Compound	Space group	System	Functional	Remark	me* [m₀]
Cu2SnCl6	R3	sheet, 4 layers	rVV10	doubtful: the gap is so narrow that the bands may be inverted	0.26